First-principles data

[a fit to the RPA's screening (on r2SCAN's bands)] ordered ZnSn0.5Si0.5P2 (space group I-4): inverse screening length = 1.24 Å⁻¹
[a fit to the RPA's screening (on r2SCAN's bands)] CsTl3F4 (space group Pm): inverse screening length = 1.22 Å⁻¹
[a fit to the RPA's screening (on r2SCAN's bands)] BaAg2GeS4 (space group I-42m): inverse screening length = 1.27 Å⁻¹
[a fit to the RPA's screening (on r2SCAN's bands)] NaBe2AlO4 (space group R-3m): inverse screening length = 1.49 Å⁻¹
[a fit to the RPA's screening (on r2SCAN's bands)] Sr2Mg3Se5 (space group P2/m): inverse screening length = 1.16 Å⁻¹
[a fit to the RPA's screening (on r2SCAN's bands)] NdAgS2 (space group R-3m): inverse screening length = 1.31 Å⁻¹
[a fit to the RPA's screening (on r2SCAN's bands)] CuAlTe2 (space group Pmc21): inverse screening length = 1.18 Å⁻¹
[a fit to the RPA's screening (on r2SCAN's bands)] Cs2CaCdCl6 (space group Fm-3m): inverse screening length = 1.28 Å⁻¹
[a fit to the RPA's screening (on r2SCAN's bands)] SiS2 (space group P42/nmc): inverse screening length = 1.29 Å⁻¹
[a fit to the RPA's screening (on r2SCAN's bands)] ordered In0.5Al0.5Cl2 (space group P212121): inverse screening length = 1.18 Å⁻¹
[a fit to the RPA's screening (on r2SCAN's bands)] Rb3NbTeS3 (space group F-43m): inverse screening length = 1.16 Å⁻¹
[a fit to the RPA's screening (on r2SCAN's bands)] Bi2Zn3S6 (space group I-43m): inverse screening length = 1.20 Å⁻¹